At the r2SCAN+rVV10 level, the reaction Al-N + NH3 → Al-NH2 + H-N of one molecule with one Al-N bond in glassy AlN (at one 1.86 Å bond picked for a low transition state, with the attacked Al bonded to 4 N, and the leaving N to 4 Al at angles of 86°, 107° and 162° to the bond, with the molecule beside it, before it reacts) (remark: a learned potential made the glass; other bonds change too) shows a distance from the attacked Al to the leaving N of 1.91 Å, a distance from the attacked Al to the molecule's N of 2.66 Å, a distance from the molecule's N to the transferred H of 1.07 Å and a distance from the leaving N to the transferred H of 1.58 Å.